DFT results

Ni3Pt2Fe5 in P4/mmm, (001) biaxial strain, ε = +0.5%
functional: DFT-PBEsol
lattice strain perpendicular to the (001) planes: -0.540 %

SnSi2C3 in I-4m2, +2.4% biaxial strain in the (001) plane
functional: DFT-PBEsol
lattice strain perpendicular to the (001) planes: -2.009 %

Sn2HfBa3O9 in P4/mmm, (001) biaxial strain, ε = -2%
functional: DFT-r2SCAN
lattice strain perpendicular to the (001) planes: 1.258 %

Ti6HfN7 in I4/mmm, (001) biaxial strain, ε = -2%
functional: DFT-r2SCAN
lattice strain perpendicular to the (001) planes: 0.916 %

Sn2Ag3Cu3 in P4mm, (001) biaxial strain, ε = -4.5%
functional: DFT-r2SCAN
lattice strain perpendicular to the (001) planes: 8.534 %

hafnium silicate in I-4m2, (001) biaxial strain, ε = -1.5%
functional: DFT (LDA)
lattice strain perpendicular to the (001) planes: 1.478 %

AlTlNi6N2 in P4/mmm, (001) biaxial strain, ε = +0.75%
functional: DFT-PBEsol
lattice strain perpendicular to the (001) planes: -0.756 %

defect chalcopyrite zinc indium selenide, (001) biaxial strain, ε = -1%
functional: DFT-PBEsol
lattice strain perpendicular to the (001) planes: 1.018 %

NbZrSrKO6 in P4/nmm, (001) biaxial strain, ε = +0.75%
functional: DFT-r2SCAN
lattice strain perpendicular to the (001) planes: -0.322 %

Cd2Hf3Ca3C2 in P-4m2, (001) biaxial strain, ε = -1.5%
functional: DFT-r2SCAN
lattice strain perpendicular to the (001) planes: 1.302 %

RuCoPd2Si8 in P4mm, -1.5% biaxial strain in the (001) plane
functional: DFT-PBEsol
lattice strain perpendicular to the (001) planes: 2.321 %

ordered Zr0.5Hf0.5O2 in P-4m2, (001) biaxial strain, ε = +1%
functional: DFT-PBE
lattice strain perpendicular to the (001) planes: -0.387 %

Mg3F2Br4 in I4/mmm, (001) biaxial strain, ε = +2.4%
functional: DFT-PBEsol
lattice strain perpendicular to the (001) planes: -0.356 %

iron trigallide in P42/mnm, (001) biaxial strain, ε = -1.5%
functional: DFT-PBE
lattice strain perpendicular to the (001) planes: 1.500 %

Al4PbBaTe8 in P422, (001) biaxial strain, ε = +1.5%
functional: DFT-PBE
lattice strain perpendicular to the (001) planes: -0.658 %

HfZr3O8 in I-42m, -3.6% biaxial strain in the (001) plane
functional: DFT-PBE
lattice strain perpendicular to the (001) planes: 2.002 %

SnTiBa2O6 in P4/mmm, (001) biaxial strain, ε = +1%
functional: DFT-r2SCAN
lattice strain perpendicular to the (001) planes: -0.650 %

Ge2CO2 in I-4m2, (001) biaxial strain, ε = -2.4%
functional: PBE+D3(BJ)
lattice strain perpendicular to the (001) planes: 3.521 %

Pd3Co3FeMn in P4mm, (001) biaxial strain, ε = +1.6%
functional: DFT-PBE
lattice strain perpendicular to the (001) planes: -2.344 %

RuNbPb2O6 in P4/mmm, (001) biaxial strain, ε = -2.25%
functional: DFT-PBE
lattice strain perpendicular to the (001) planes: 1.495 %

ordered PbZr0.5Ti0.5O3 in P4mm, (001) biaxial strain, ε = +0.5%
functional: DFT (LDA)
lattice strain perpendicular to the (001) planes: -0.639 %

ordered Ba0.5Sr0.5WO4 in I-4, (001) biaxial strain, ε = +0.75%
functional: DFT-PBEsol
lattice strain perpendicular to the (001) planes: -0.736 %

tetragonal Ruddlesden–Popper La4310, (001) biaxial strain, ε = +1.6%
functional: DFT-PBEsol
lattice strain perpendicular to the (001) planes: -1.423 %

cupric oxide in P42/mmc, (001) biaxial strain, ε = +1.5%
functional: DFT (LDA)
lattice strain perpendicular to the (001) planes: -1.163 %